GaN, Ca substituting for Ga complexed with an interstitial H atom (Ca_Ga–H_i), charge 0, Cs symmetry, local vibrational mode: the 3rd highest of 4, a bend or wag of H across its bond to N by HSE06 at r2SCAN's lattice -> harmonic wavenumber 1038 cm-1
B2 OsAl, r²SCAN geometry by PBEsol + Boltzmann transport with a constant relaxation time (remark: the same calculation in r2SCAN missed its lab check on Hall coefficients for a constant mean free path) -> ordinary weak-field Hall coefficient at 295 K (negative if electron-like) 1.49 ×10⁻¹⁰ m³/C